Computed values

formula  symmetry  method  remark  result
tetragonal Cd$_{4}$Te$_{2}$SeS  I$\bar{4}$2m, No. 121  r²SCAN+rVV10 shifted to the HSE06 gap  -  refractive index perpendicular to the c axis at 589 nm 2.74; c-axis refractive index at 589 nm 2.80
SrCa4Mg2  Cmmm  DFT-r2SCAN  metallic, and in good metals electrons carry most of the heat  K/G 2.47; longitudinal wave speed c$_{L}$ 4.01 km s⁻¹; transverse speed of sound 2.06 km s⁻¹; Debye-averaged speed of sound 2.30 km s⁻¹; Θ$_{D}$ 202 K; κ$_{min}$ 0.39 W/m·K
monoclinic BiCrO$_{4}$  P2/c, No. 13  r²SCAN+U+rVV10  -  μ$_{0M}$ 0.13 T; degree of spin polarisation at the Fermi energy 96 %
Ba3Cu2P4  C2/m  DFT-r2SCAN  -  principal EFG component V$_{zz}$ at the Cu site 6.91 ×10²¹ V/m²; copper electric field gradient (EFG) asymmetry parameter 0.07; Cu NQCC (absolute value) 36.8 MHz; highest pure quadrupole resonance frequency of copper 18.4 MHz
Ca2Pd4InGe3  P-4m2  DFT-r2SCAN  -  imaginary dielectric function ε$_{2}$ (interband only) at 0.5 eV 93; imaginary dielectric function ε$_{2}$ (interband only) at 0.75 eV 60; imaginary dielectric function ε$_{2}$ (interband only) at 1 eV 28; imaginary dielectric function ε$_{2}$ (interband only) at 1.25 eV 22; imaginary dielectric function ε$_{2}$ (interband only) at 1.5 eV 18; imaginary dielectric function ε$_{2}$ (interband only) at 2 eV 12
tetragonal Zr$_{3}$Pt$_{12}$Al  P4/mmm, No. 123  DFT-r2SCAN  -  mean Bader basin volume V$_{Bader}$ of Zr 11.4 Å^3; mean Bader basin volume V$_{Bader}$ of Pt 17.9 Å^3; mean Bader basin volume V$_{Bader}$ of Al 5.7 Å^3
Ba3PtS2  Immm  r²SCAN+rVV10  -  K/G 1.83; longitudinal wave speed c$_{L}$ 3.68 km s⁻¹; transverse speed of sound 2.07 km s⁻¹; Debye-averaged speed of sound 2.30 km s⁻¹; Θ$_{D}$ 215 K; κ$_{min}$ 0.43 W/m·K
triclinic (NH$_{4}$)$_{2}$Ni(H$_{2}$P$_{2}$O$_{7}$)$_{2}$·2H$_{2}$O  P$\bar{1}$, No. 2  r²SCAN+U+rVV10  -  P 3p orbital occupancy per atom 1.1; centre of gravity of the occupied P 3p states with respect to the top of the valence band -5.69 eV; O 2p orbital occupancy per atom 5.0; centre of gravity of the occupied O 2p states with respect to the top of the valence band -3.36 eV
orthorhombic Y$_{2}$PdSn$_{6}$  Cmmm, No. 65  DFT-r2SCAN  -  unscreened intraband plasma energy 4.52 eV; minimum unscreened plasma energy over polarizations 2.96 eV; lowest bulk plasmon energy 13.89 eV; −Re(ε)/Im(ε) at a wavelength of 633 nm 0.33; fraction of incident sunlight absorbed by an opaque specimen 36 %; daylight transmittance of a 10 nm film 21 %
RbBaAlTe3  Cmcm  r²SCAN+rVV10  -  ΔE$_{f}$ -1.27 eV per atom
hexagonal Sc$_{6}$MnGa$_{2}$  P$\bar{6}$2m, No. 189  DFT-r2SCAN  -  spectral reflectance R(λ) at 450 nm 43 %; spectral reflectance R(λ) at 550 nm 42 %; spectral reflectance R(λ) at 633 nm 45 %; spectral reflectance R(λ) at 650 nm 47 %
monoclinic Ba$_{6}$Sb$_{2}$NSe  P2$_{1}$/c, No. 14  r²SCAN+rVV10  -  barium 5d density of states at the Fermi energy per eV per barium atom 0.47; antimony 5s density of states at the Fermi energy per eV per antimony atom 0.016; antimony 5p density of states at the Fermi energy per eV per antimony atom 0.12; nitrogen 2p density of states at the Fermi energy per eV per nitrogen atom 0.028; selenium 4p density of states at the Fermi energy per eV per selenium atom 0.032